ordered PbGe$_{0.5}$Si$_{2.5}$ (space group Cm, #8), -3% [010] uniaxial strain / r²SCAN+rVV10 / density of states within about 0.2 eV of the Fermi level: 0.075 states/eV per atom
K$_2$ZrWO$_6$ (space group P4/mmm, #123), at p = 6 GPa / DFT (PBE) / density of states within about 0.2 eV of the Fermi level: 0.097 states/eV per atom
Hf2PdH2 (space group I4/mmm) / DFT (PBE) / density of states within about 0.2 eV of the Fermi level: 0.677 states/eV per atom
MnTe (manganese telluride) (space group P6$_3$/mmc, #194), [0001]–[1$\bar{1}$00] shear strain: +1.5% / DFT (PBEsol) (remark: doubtful) / density of states within about 0.2 eV of the Fermi level: 0.351 states/eV per atom
VNbCB (space group R3m, #160), keeping the VNbCN lattice / BLYP (remark: doubtful: the average over energy may be far from the value at the Fermi level itself, and can even change the other way) / density of states within about 0.2 eV of the Fermi level: 0.459 states/eV per atom
Pb5GeSi2 (space group Cm) / LAK / density of states within about 0.2 eV of the Fermi level: 0.154 states/eV per atom
CaIrO$_3$ (calcium iridate) (space group Cmcm, #63) / DFT-LDA / density of states within about 0.2 eV of the Fermi level: 0.654 states/eV per atom
Ni$_6$SbTe$_2$ (space group I4mm, #107) / optB88-vdW / density of states within about 0.2 eV of the Fermi level: 0.735 states/eV per atom
C15 NbCr2 (space group Fd-3m), +2% biaxial strain in the (111) plane, other dimensions held / r2SCAN meta-GGA / density of states within about 0.2 eV of the Fermi level: 0.940 states/eV per atom
WTaC2 (space group P4/mmm) / revPBE / density of states within about 0.2 eV of the Fermi level: 0.411 states/eV per atom / mean Fermi velocity: 8.126 10⁵ m/s
L10 AuCu, +1% biaxial strain in (001), no Poisson relaxation / DFT (PBEsol) / density of states within about 0.2 eV of the Fermi level: 0.300 states/eV per atom / mean in-plane stress, positive in tension: 3.486 GPa
ScBN$_2$ (space group P$\bar{6}$m2, #187), keeping the AlBN$_2$ lattice / vdW-DF (remark: doubtful) / density of states within about 0.2 eV of the Fermi level: 0.131 states/eV per atom
Mn$_2$Fe$_2$CoNi$_3$ (space group P4mm, #99), at p = 5 GPa / WC / density of states within about 0.2 eV of the Fermi level: 1.184 states/eV per atom / largest spin moment on one atom: 2.263 μB
TiNbC (space group P3m1, #156), under biaxial strain of -1.5% in the (0001) plane / PBE+SOC / density of states within about 0.2 eV of the Fermi level: 0.965 states/eV per atom / mean Fermi velocity: 2.562 10⁵ m/s
Ta$_3$W$_2$C$_3$Si$_2$ (space group R3m, #160) / r2SCAN meta-GGA / density of states within about 0.2 eV of the Fermi level: 0.601 states/eV per atom
Pd2AuIn (space group Fm-3m), at 5 GPa / DFT (PBEsol) / density of states within about 0.2 eV of the Fermi level: 0.371 states/eV per atom / mean Fermi velocity: 9.178 10⁵ m/s
VNbO$_4$ (space group Cmmm, #65) / SCAN / density of states within about 0.2 eV of the Fermi level: 0.383 states/eV per atom / spin polarisation near the Fermi level: 81.29 % / largest spin moment on one atom: 1.640 μB
Ag$_3$Cu$_3$Sn$_2$ (space group Pmm2, #25) / DFT (PBEsol) / density of states within about 0.2 eV of the Fermi level: 0.287 states/eV per atom
Hf2TaNb2C5 (space group C2/m) / r2SCAN meta-GGA / density of states within about 0.2 eV of the Fermi level: 0.306 states/eV per atom
Ti$_2$NBr (space group P$\bar{6}$m2, #187), under biaxial strain of +1% in the (0001) plane / r2SCAN meta-GGA / density of states within about 0.2 eV of the Fermi level: 0.475 states/eV per atom / mean Fermi velocity: 3.091 10⁵ m/s
ZrTa2 (space group Fd-3m) / revPBE / density of states within about 0.2 eV of the Fermi level: 2.109 states/eV per atom
FePt$_2$Ni (space group P4/mmm, #123), [100]–[001] shear strain: +1.5% / DFT (PBE) / density of states within about 0.2 eV of the Fermi level: 0.811 states/eV per atom / mean Fermi velocity: 3.593 10⁵ m/s / spin polarisation near the Fermi level: -54.46 % / largest spin moment on one atom: 3.144 μB / energy relative to the unstrained cell: 1.019 meV/atom / shear stress: 1.629 GPa
TiCoTe$_4$ (space group P2/m, #10) / DFT (PBE) / density of states within about 0.2 eV of the Fermi level: 0.533 states/eV per atom
TiTaSiGe (space group Pmmm, #47), under biaxial strain of +1% in the (001) plane / rev-vdW-DF2 / density of states within about 0.2 eV of the Fermi level: 0.476 states/eV per atom / energy relative to the unstrained cell: 1.897 meV/atom / mean in-plane stress, positive in tension: 1.804 GPa